Relaxed structures from a DFT study of Fe on C's site in C (Fd-3m)

They can include metastable forms and reference structures, such as a clean host or a free molecule. Learned potentials proposed many of the starting structures, and made any amorphous part.

A periodic cell (C255Fe, charge -1, net moment 1 μB), relaxed in DD-r2SCAN (17.3% exact exchange):
256
Lattice="-7.0913 7.0913 7.0913 7.0913 -7.0913 7.0913 7.0913 7.0913 -7.0913" pbc="T T T"
C 6.202 6.205 -6.203
C 7.087 5.321 -5.318
C 5.316 7.092 -5.317
C 6.203 4.432 -4.432
C 4.431 6.205 -4.431
C 3.545 3.545 -3.545
C 7.089 3.546 -3.547
C 5.317 5.318 -3.546
C 3.547 7.094 -3.544
C 2.659 2.66 -2.659
C 9.741 2.662 -2.656
C 4.431 4.431 -2.66
C 7.973 4.434 -2.661
C 2.664 6.21 -2.659
C 6.203 6.205 -2.661
C 4.433 7.978 -2.659
C 2.66 9.749 -2.659
C 3.545 1.773 -1.773
C 7.089 1.772 -1.772
C 1.778 3.55 -1.768
C 5.318 3.54 -1.779
C 8.859 3.546 -1.773
C 3.547 5.32 -1.773
C 7.09 5.315 -1.778
C 1.774 7.094 -1.772
C 5.318 7.091 -1.774
C 3.546 8.864 -1.772
C 10.603 1.765 -1.74
C 2.66 0.888 -0.886
C 6.203 0.886 -0.886
C 9.723 0.89 -0.859
C 0.904 2.66 -0.867
C 4.431 2.658 -0.887
C 7.973 2.657 -0.884
C 2.662 4.434 -0.884
C 6.203 4.42 -0.898
C 0.888 6.21 -0.883
C 4.433 6.202 -0.89
C 2.658 7.979 -0.887
C 3.544 0.003 -0.002
C 7.087 0 0.003
C 10.63 -0.003 0.01
C 1.781 1.776 0.01
C 5.317 1.772 0
C 8.848 1.77 0.015
C 3.547 3.545 0.002
C 7.09 3.54 -0.003
C 0.002 3.552 0.01
C 1.775 5.321 0.003
C 5.322 5.298 -0.02
C 0 7.095 0.003
C 3.548 7.093 0
C 1.762 8.867 -0.009
C 6.205 6.168 0.85
C 2.656 -0.881 0.884
C 6.202 -0.884 0.886
C 9.747 -0.889 0.892
C 0.886 0.889 0.889
C 4.431 0.887 0.887
C 7.968 0.887 0.895
C 11.521 0.886 0.89
C -0.887 2.661 0.89
C 2.664 2.659 0.892
C 6.203 2.657 0.887
C 9.748 2.657 0.891
C 0.888 4.435 0.892
C 4.433 4.428 0.884
C 7.981 4.423 0.883
C -0.887 6.214 0.895
C 2.661 6.207 0.889
C 0.884 7.98 0.886
C 4.437 7.977 0.884
C -0.888 9.751 0.887
C 2.639 9.751 0.869
C 0.88 11.526 0.884
C 5.343 7.051 1.732
C 3.538 -1.763 1.77
C 7.088 -1.772 1.776
C 10.636 -1.775 1.776
C 1.769 0.004 1.773
C 5.316 0.001 1.774
C 8.86 0 1.777
C -0.001 1.774 1.774
C 3.547 1.774 1.776
C 7.086 1.771 1.777
C 10.636 1.772 1.775
C -1.772 3.546 1.775
C 1.774 3.546 1.776
C 5.318 3.544 1.773
C 8.867 3.54 1.774
C 0 5.321 1.777
C 3.548 5.318 1.775
C 7.099 5.303 1.765
C -1.772 7.096 1.777
C 1.771 7.094 1.776
C -0.002 8.866 1.774
C 3.522 8.88 1.757
C -1.775 10.635 1.776
C 1.763 10.643 1.77
C 6.201 -2.654 2.663
C 9.751 -2.659 2.661
C 2.631 -2.632 2.663
C 0.877 -0.878 2.66
C 4.429 -0.883 2.659
C 7.977 -0.884 2.662
C -0.889 0.888 2.66
C 2.658 0.888 2.659
C 6.203 0.887 2.661
C 9.75 0.886 2.661
C -2.657 2.657 2.661
C 0.886 2.66 2.66
C 4.433 2.659 2.66
C 7.977 2.657 2.661
C -0.887 4.432 2.661
C 2.658 4.431 2.661
C 6.207 4.428 2.657
C -2.658 6.205 2.661
C 0.884 6.205 2.662
C 4.437 6.203 2.659
C -0.888 7.979 2.661
C 2.653 7.981 2.663
C -2.66 9.749 2.66
C 0.883 9.752 2.659
C 3.512 -3.513 3.538
C 1.757 -1.758 3.543
C 5.316 -1.77 3.548
C 8.873 -1.763 3.549
C -0.005 0.004 3.544
C 3.545 0.002 3.545
C 7.09 0.001 3.547
C -1.773 1.772 3.546
C 1.772 1.774 3.545
C 5.318 1.773 3.545
C 8.864 1.772 3.547
C -3.54 3.54 3.546
C -0.003 3.543 3.547
C 3.546 3.546 3.546
C 7.091 3.544 3.545
C -1.773 5.318 3.547
C 1.762 5.309 3.549
C 5.319 5.318 3.545
C -3.544 7.091 3.545
C -0.002 7.092 3.547
C -1.774 8.864 3.545
C 1.769 8.866 3.548
C 7.107 -3.522 3.562
C 3.522 7.075 3.562
C 4.428 -2.65 4.435
C 7.995 -2.64 4.433
C 2.656 -0.882 4.43
C 6.205 -0.883 4.434
C 0.886 0.888 4.431
C 4.434 0.888 4.43
C 7.977 0.887 4.433
C -0.888 2.658 4.432
C 2.66 2.659 4.431
C 6.204 2.659 4.431
C -2.658 4.431 4.432
C 0.88 4.427 4.432
C 4.431 4.431 4.433
C 7.98 4.428 4.431
C -4.429 6.202 4.431
C -0.888 6.205 4.433
C 2.639 6.187 4.433
C 6.205 6.203 4.427
C -2.66 7.978 4.431
C 0.883 7.977 4.434
C -0.889 9.748 4.43
C 6.277 -4.321 4.543
C 4.32 7.905 4.543
C 7.107 -5.303 5.342
C 3.545 -1.768 5.319
C 7.094 -1.763 5.325
C 1.776 0.001 5.313
C 5.319 0.002 5.319
C 0 1.772 5.317
C 3.551 1.773 5.313
C 7.088 1.774 5.316
C -1.774 3.545 5.319
C 1.771 3.544 5.318
C 5.318 3.546 5.318
C 8.862 3.545 5.317
C -3.545 5.32 5.317
C -0.004 5.317 5.319
C 3.541 5.312 5.323
C 7.089 5.318 5.316
C -1.775 7.094 5.316
C 1.763 7.088 5.325
C 5.302 7.075 5.342
C 5.326 -3.513 5.352
C 6.201 -6.202 6.211
C 4.428 -4.429 6.214
C 2.659 -2.66 6.204
C 6.201 -2.632 6.232
C 0.89 -0.89 6.197
C 4.434 -0.882 6.207
C -0.885 0.884 6.201
C 2.67 0.888 6.193
C 6.204 0.888 6.205
C -2.66 2.66 6.204
C 0.889 2.657 6.201
C 4.433 2.659 6.204
C 7.972 2.659 6.2
C -4.435 4.434 6.202
C -0.888 4.433 6.204
C 2.657 4.428 6.207
C 6.203 4.431 6.206
C -2.66 6.21 6.2
C 0.88 6.203 6.208
C 4.431 6.187 6.225
C 7.088 -7.089 7.092
C 5.316 -5.316 7.095
C 3.545 -3.546 7.096
C 1.775 -1.776 7.089
C 5.321 -1.758 7.107
C 0.008 -0.008 7.076
C 3.55 0.001 7.088
C -1.772 1.772 7.091
C 1.793 1.769 7.071
C 5.318 1.774 7.091
C -3.55 3.55 7.085
C -0.002 3.543 7.092
C 3.546 3.544 7.093
C 7.088 3.546 7.09
C -5.322 5.321 7.089
C -1.777 5.328 7.082
C 1.769 5.316 7.094
C 5.315 5.309 7.102
C 0.923 0.886 7.941
C 4.434 -2.657 7.982
C 2.667 -0.89 7.974
C 4.433 0.888 7.978
C -0.886 2.654 7.976
C 2.662 2.657 7.975
C 0.883 4.43 7.98
C 4.432 4.427 7.983
C -2.66 4.452 7.96
C 0.04 1.748 8.824
C -1.789 3.569 8.849
C 3.55 -1.776 8.865
C 1.788 -0.008 8.856
C 3.547 1.772 8.864
C 1.772 3.543 8.866
C -0.715 0.715 9.579
C 2.663 0.884 9.749
C -2.771 2.77 9.678
C 2.67 -2.671 9.752
C 0.923 -0.923 9.75
C 0.888 2.654 9.75
C 1.793 -1.793 10.633
C 0.04 -0.041 10.612
Fe -1.721 1.72 10.585
C 1.773 1.772 10.636
C 0.888 0.886 11.518
C 1.772 0.002 12.407
C 0.883 -0.884 13.294

A periodic cell (C255Fe, charge +1, net moment 1 μB), relaxed in r2SCAN:
256
Lattice="-7.1195 7.1195 7.1195 7.1195 -7.1195 7.1195 7.1195 7.1195 -7.1195" pbc="T T T"
C 6.227 6.227 -6.224
C 7.116 5.34 -5.338
C 5.338 7.118 -5.335
C 6.227 4.449 -4.449
C 4.448 6.229 -4.447
C 3.56 3.559 -3.559
C 7.117 3.559 -3.56
C 5.338 5.339 -3.559
C 3.56 7.121 -3.559
C 2.673 2.671 -2.667
C 9.778 2.667 -2.668
C 4.45 4.449 -2.67
C 8.006 4.45 -2.671
C 2.673 6.234 -2.669
C 6.228 6.229 -2.671
C 4.449 8.01 -2.671
C 3.56 1.78 -1.779
C 7.116 1.779 -1.779
C 1.788 3.564 -1.773
C 5.339 3.557 -1.782
C 8.895 3.56 -1.778
C 3.561 5.34 -1.781
C 7.118 5.337 -1.783
C 1.78 7.122 -1.781
C 5.339 7.118 -1.783
C 3.558 8.9 -1.783
C 10.651 1.775 -1.747
C 2.672 0.892 -0.888
C 6.227 0.89 -0.889
C 9.764 0.884 -0.862
C 0.913 2.676 -0.862
C 4.45 2.669 -0.889
C 8.005 2.668 -0.888
C 6.229 4.443 -0.896
C 2.674 4.453 -0.886
C 0.892 6.235 -0.886
C 4.45 6.228 -0.894
C 2.667 8.011 -0.894
C 0 -0.001 0.007
C 3.559 0.003 -0.001
C 7.115 0.001 0.002
C 10.672 -0.006 0.014
C 1.79 1.781 0.013
C 5.338 1.78 0.001
C 8.887 1.779 0.013
C 0.004 3.565 0.014
C 3.561 3.559 0.002
C 7.118 3.557 -0.001
C 1.781 5.342 0.003
C 5.339 5.328 -0.012
C -0.002 7.122 0.002
C 3.558 7.118 -0.006
C 1.767 8.9 -0.012
C 2.665 -0.884 0.887
C 6.226 -0.887 0.889
C 9.784 -0.894 0.898
C 0.891 0.891 0.896
C 4.449 0.891 0.891
C 8.002 0.889 0.897
C 11.566 0.888 0.898
C -0.889 2.672 0.898
C 2.675 2.67 0.897
C 6.228 2.668 0.891
C 9.786 2.668 0.896
C 4.451 4.447 0.889
C 8.011 4.444 0.887
C 0.893 4.454 0.898
C -0.89 6.236 0.897
C 2.67 6.231 0.891
C 6.234 6.205 0.863
C 0.886 8.011 0.889
C 4.448 8.009 0.874
C 2.644 9.795 0.863
C 0.883 11.572 0.887
C 5.343 7.092 1.748
C 3.531 8.904 1.748
C 3.554 -1.77 1.774
C 7.118 -1.777 1.78
C 10.678 -1.782 1.784
C 1.778 0.002 1.782
C 5.338 0.002 1.78
C 8.896 0 1.784
C 0 1.78 1.784
C 3.562 1.78 1.783
C 7.115 1.779 1.783
C 10.677 1.779 1.784
C -1.781 3.561 1.784
C 1.781 3.56 1.784
C 5.339 3.558 1.78
C 8.899 3.557 1.782
C -0.001 5.342 1.784
C 3.559 5.337 1.78
C 7.122 5.33 1.774
C -1.781 7.122 1.783
C 1.776 7.12 1.78
C -0.003 8.9 1.78
C -1.782 10.676 1.783
C 1.769 10.683 1.774
C 6.226 -2.66 2.669
C 9.79 -2.67 2.672
C 2.648 -2.65 2.664
C 0.884 -0.885 2.67
C 4.447 -0.886 2.668
C 8.008 -0.888 2.672
C -0.892 0.89 2.672
C 2.669 0.891 2.671
C 6.227 0.891 2.671
C 9.787 0.89 2.672
C -2.67 2.669 2.672
C 0.889 2.67 2.672
C 4.45 2.669 2.671
C 8.008 2.669 2.671
C 2.668 4.447 2.672
C 6.23 4.445 2.669
C -0.891 4.45 2.672
C -2.67 6.23 2.671
C 0.886 6.229 2.672
C 4.451 6.22 2.67
C -0.892 8.011 2.671
C 2.659 8.012 2.67
C -2.67 9.788 2.671
C 0.885 9.791 2.668
C 3.538 -3.539 3.558
C 7.139 -3.539 3.562
C 1.77 -1.771 3.56
C 5.338 -1.775 3.56
C 8.907 -1.771 3.561
C -0.003 0.002 3.56
C 3.559 0.002 3.56
C 7.118 0.002 3.561
C -1.781 1.78 3.56
C 1.779 1.78 3.56
C 5.338 1.78 3.56
C 8.897 1.78 3.56
C -3.559 3.558 3.56
C -0.003 3.558 3.561
C 3.559 3.558 3.561
C 7.118 3.558 3.56
C -1.781 5.34 3.56
C 1.77 5.331 3.561
C 5.338 5.334 3.56
C -3.559 7.12 3.56
C -0.003 7.12 3.561
C 3.538 7.099 3.562
C -1.781 8.899 3.56
C 1.773 8.899 3.56
C 2.668 -0.888 4.448
C 0.889 0.89 4.448
C 4.45 0.891 4.449
C 8.008 0.891 4.45
C -0.892 2.669 4.449
C 2.669 2.669 4.45
C 6.227 2.669 4.449
C 9.787 2.67 4.448
C 8.008 4.447 4.448
C -2.671 4.45 4.448
C -4.449 6.229 4.448
C -0.892 6.23 4.45
C -2.67 8.011 4.449
C -0.892 9.788 4.449
C 4.451 -2.66 4.451
C 8.029 -2.65 4.457
C 6.23 -0.886 4.452
C 0.884 4.445 4.451
C 4.447 4.445 4.452
C 2.648 6.209 4.457
C 6.226 6.22 4.451
C 0.885 8.008 4.452
C 6.345 -4.333 4.577
C 4.332 7.893 4.577
C 3.559 -1.777 5.341
C 7.122 -1.77 5.346
C 1.781 0 5.336
C 5.339 0.002 5.341
C 0 1.779 5.336
C 3.562 1.779 5.337
C 7.115 1.78 5.337
C -1.782 3.561 5.336
C 1.778 3.557 5.339
C 5.338 3.558 5.341
C 8.896 3.56 5.336
C -3.561 5.342 5.336
C -0.004 5.339 5.339
C 3.554 5.33 5.346
C 7.118 5.337 5.341
C -5.338 7.12 5.341
C -1.782 7.122 5.337
C 1.769 7.115 5.346
C 7.146 -5.335 5.372
C 5.343 -3.532 5.372
C 5.333 7.092 5.373
C 6.228 -6.23 6.246
C 4.448 -4.45 6.246
C 2.67 -2.671 6.23
C 0.893 -0.894 6.223
C 4.451 -0.887 6.232
C -0.889 0.888 6.223
C 2.675 0.889 6.223
C 6.228 0.891 6.23
C -2.673 2.672 6.223
C 0.891 2.668 6.225
C 4.449 2.668 6.23
C 8.002 2.67 6.223
C 2.665 4.444 6.234
C 6.226 4.446 6.232
C -4.455 4.454 6.223
C -0.893 4.452 6.225
C -2.672 6.236 6.223
C 0.883 6.226 6.233
C 6.234 -2.646 6.257
C 4.443 6.205 6.257
C 5.338 -5.34 7.13
C 3.558 -3.559 7.126
C 1.781 -1.782 7.118
C 5.339 -1.769 7.133
C 0.004 -0.006 7.107
C 3.561 0.001 7.118
C -1.781 1.78 7.11
C 1.79 1.779 7.107
C 5.338 1.78 7.12
C -3.566 3.565 7.107
C 0 3.561 7.114
C 3.559 3.557 7.122
C 7.115 3.559 7.118
C -5.343 5.342 7.118
C 1.777 5.337 7.122
C 5.337 5.328 7.133
C -1.782 5.351 7.107
C 4.45 -2.668 8.015
C 2.674 -0.893 8.007
C 0.913 0.884 7.983
C 4.45 0.89 8.01
C -0.891 2.67 7.994
C 2.672 2.668 8.008
C 6.227 2.669 8.01
C 0.887 4.448 8.011
C 4.448 4.443 8.017
C -2.677 4.474 7.983
C 3.561 -1.781 8.901
C 1.788 -0.004 8.894
C 0.026 1.775 8.868
C 3.56 1.779 8.899
C -1.786 3.587 8.868
C 1.782 3.56 8.899
C -0.775 0.774 9.663
C -2.787 2.786 9.663
C 2.673 -2.674 9.789
C 0.909 -0.91 9.783
C 2.673 0.888 9.788
C 0.898 2.667 9.789
C 1.787 -1.788 10.679
C 0.02 -0.021 10.678
Fe -1.781 1.78 10.68
C 1.784 1.78 10.68
C 0.898 0.893 11.571
C 0.887 -0.888 13.349

A periodic cell (C255Fe), relaxed in r2SCAN:
256
Lattice="-7.1195 7.1195 7.1195 7.1195 -7.1195 7.1195 7.1195 7.1195 -7.1195" pbc="T T T"
C 6.227 6.228 -6.226
C 7.116 5.341 -5.339
C 5.338 7.119 -5.338
C 6.228 4.449 -4.449
C 4.45 6.23 -4.448
C 3.561 3.56 -3.559
C 7.117 3.56 -3.56
C 5.339 5.34 -3.56
C 3.562 7.122 -3.559
C 2.673 2.671 -2.668
C 9.781 2.669 -2.67
C 4.45 4.449 -2.67
C 8.006 4.451 -2.671
C 2.676 6.236 -2.67
C 6.229 6.23 -2.671
C 4.45 8.011 -2.67
C 2.669 9.789 -2.671
C 3.561 1.78 -1.779
C 7.117 1.779 -1.779
C 10.652 1.771 -1.753
C 1.789 3.565 -1.775
C 5.34 3.557 -1.783
C 8.896 3.559 -1.78
C 3.562 5.341 -1.78
C 7.119 5.338 -1.783
C 1.781 7.123 -1.78
C 5.34 7.119 -1.781
C 3.559 8.9 -1.781
C 2.672 0.892 -0.888
C 6.228 0.89 -0.89
C 9.766 0.888 -0.867
C 0.913 2.672 -0.867
C 4.45 2.669 -0.89
C 8.006 2.668 -0.888
C 6.229 4.443 -0.896
C 2.675 4.452 -0.887
C 0.892 6.235 -0.887
C 4.451 6.228 -0.893
C 2.668 8.011 -0.893
C -0.001 0 0.003
C 3.56 0.003 -0.002
C 7.116 0 0.002
C 10.674 -0.005 0.01
C 1.791 1.782 0.012
C 5.339 1.78 0
C 8.887 1.778 0.012
C 0.005 3.565 0.01
C 3.562 3.559 0.002
C 7.119 3.557 -0.002
C 1.782 5.342 0.003
C 5.341 5.328 -0.011
C -0.001 7.123 0.002
C 3.56 7.12 -0.002
C 1.768 8.902 -0.011
C 2.666 -0.884 0.887
C 6.227 -0.887 0.889
C 9.786 -0.893 0.896
C 0.891 0.892 0.893
C 4.45 0.891 0.89
C 8.002 0.89 0.897
C 11.567 0.888 0.894
C -0.889 2.671 0.894
C 2.676 2.67 0.897
C 6.229 2.669 0.89
C 9.787 2.668 0.893
C 4.451 4.447 0.889
C 8.012 4.444 0.887
C 0.892 4.452 0.896
C -0.891 6.236 0.897
C 2.671 6.231 0.892
C 6.231 6.206 0.867
C 0.886 8.011 0.889
C 4.45 8.01 0.882
C -0.892 9.789 0.89
C 2.646 9.791 0.867
C 0.884 11.572 0.887
C 3.554 -1.77 1.775
C 7.118 -1.777 1.781
C 10.679 -1.782 1.783
C 1.777 0.003 1.78
C 5.338 0.002 1.78
C 8.897 0 1.783
C 0 1.78 1.782
C 3.562 1.781 1.783
C 7.116 1.779 1.783
C 10.678 1.779 1.782
C -1.78 3.56 1.782
C 1.781 3.559 1.783
C 5.34 3.558 1.78
C 8.901 3.557 1.78
C -0.001 5.341 1.783
C 3.56 5.337 1.781
C 7.124 5.33 1.775
C -1.78 7.122 1.783
C 1.777 7.12 1.781
C 5.348 7.092 1.753
C -0.002 8.9 1.78
C 3.532 8.909 1.753
C -1.781 10.676 1.783
C 1.769 10.684 1.775
C 6.228 -2.662 2.671
C 9.792 -2.668 2.672
C 2.646 -2.647 2.668
C 0.883 -0.884 2.67
C 4.448 -0.886 2.669
C 8.01 -0.887 2.672
C -0.892 0.891 2.671
C 2.669 0.891 2.67
C 6.228 0.891 2.671
C 9.789 0.89 2.671
C -2.669 2.669 2.671
C 0.889 2.669 2.671
C 4.45 2.669 2.671
C 8.009 2.669 2.67
C -0.891 4.449 2.671
C 2.668 4.447 2.672
C 6.23 4.446 2.669
C -2.669 6.23 2.67
C 0.886 6.228 2.672
C 4.45 6.221 2.671
C -0.891 8.011 2.671
C 2.661 8.01 2.671
C -2.67 9.788 2.671
C 0.886 9.791 2.669
C 3.532 -3.533 3.551
C 7.146 -3.533 3.569
C 1.768 -1.768 3.558
C 5.339 -1.776 3.56
C 8.91 -1.768 3.562
C -0.004 0.003 3.559
C 3.559 0.002 3.559
C 7.119 0.002 3.561
C -1.78 1.78 3.56
C 1.779 1.78 3.56
C 5.339 1.78 3.56
C 8.899 1.78 3.56
C -3.557 3.557 3.559
C -0.003 3.557 3.561
C 3.559 3.558 3.561
C 7.119 3.558 3.559
C -1.78 5.34 3.56
C 1.768 5.328 3.562
C 5.339 5.336 3.56
C -3.559 7.119 3.559
C -0.002 7.119 3.561
C 3.532 7.092 3.569
C -1.78 8.899 3.56
C 1.775 8.899 3.56
C 4.45 -2.662 4.449
C 2.668 -0.887 4.448
C 0.889 0.89 4.449
C 4.45 0.891 4.449
C 8.009 0.891 4.449
C -0.892 2.669 4.449
C 2.669 2.669 4.449
C 6.228 2.669 4.449
C -2.67 4.449 4.449
C 0.883 4.443 4.45
C 8.01 4.447 4.448
C -4.447 6.228 4.448
C -0.892 6.23 4.449
C 6.228 6.221 4.449
C -2.67 8.011 4.449
C -0.891 9.788 4.449
C 8.032 -2.647 4.452
C 6.23 -0.886 4.451
C 4.448 4.446 4.451
C 2.646 6.206 4.452
C 0.886 8.008 4.451
C 6.338 -4.34 4.559
C 4.34 7.9 4.559
C 3.56 -1.777 5.339
C 7.124 -1.77 5.345
C 1.781 0 5.337
C 5.34 0.002 5.34
C 0 1.779 5.338
C 3.562 1.779 5.337
C 7.116 1.781 5.337
C -1.781 3.56 5.338
C 1.777 3.557 5.339
C 5.338 3.558 5.34
C 8.897 3.559 5.337
C -3.56 5.341 5.337
C -0.004 5.338 5.339
C 3.554 5.33 5.345
C 7.118 5.337 5.339
C -5.338 7.12 5.339
C -1.781 7.122 5.337
C 1.769 7.114 5.345
C 7.146 -5.33 5.367
C 5.348 -3.533 5.367
C 5.33 7.092 5.367
C 6.228 -6.229 6.238
C 4.45 -4.45 6.238
C 2.671 -2.671 6.228
C 0.892 -0.893 6.224
C 4.451 -0.887 6.231
C -0.889 0.888 6.226
C 2.676 0.89 6.223
C 6.229 0.891 6.23
C -2.672 2.671 6.226
C 0.891 2.668 6.227
C 4.45 2.669 6.23
C 8.002 2.67 6.223
C 2.666 4.444 6.233
C 6.227 4.447 6.231
C -4.453 4.452 6.224
C -0.892 4.451 6.227
C -2.67 6.236 6.223
C 0.884 6.227 6.233
C 6.231 -2.647 6.253
C 4.447 6.206 6.253
C 5.339 -5.34 7.124
C 3.56 -3.56 7.122
C 1.782 -1.782 7.117
C 5.341 -1.768 7.131
C 0.005 -0.005 7.11
C 3.562 0 7.118
C -1.78 1.78 7.116
C 1.791 1.778 7.108
C 5.339 1.78 7.12
C -3.565 3.565 7.11
C -0.001 3.559 7.117
C 3.56 3.557 7.122
C 7.116 3.559 7.118
C -5.343 5.342 7.117
C 1.777 5.337 7.122
C 5.337 5.328 7.131
C -1.783 5.351 7.108
C 4.451 -2.668 8.013
C 2.675 -0.893 8.007
C 0.913 0.888 7.986
C 4.45 0.89 8.01
C -0.891 2.669 8.002
C 2.672 2.668 8.008
C 0.888 4.448 8.011
C 4.449 4.443 8.016
C -2.673 4.473 7.986
C 3.562 -1.782 8.9
C 1.789 -0.005 8.894
C 0.027 1.771 8.872
C 3.561 1.779 8.899
C -1.79 3.587 8.872
C 1.782 3.559 8.9
C -0.781 0.78 9.68
C -2.78 2.779 9.68
C 2.676 -2.676 9.79
C 0.913 -0.913 9.787
C 2.673 0.888 9.788
C 0.897 2.669 9.79
C 1.791 -1.791 10.677
C 0.027 -0.027 10.67
Fe -1.78 1.78 10.679
C 1.783 1.78 10.679
C 0.897 0.891 11.569
C 0.888 -0.889 13.348
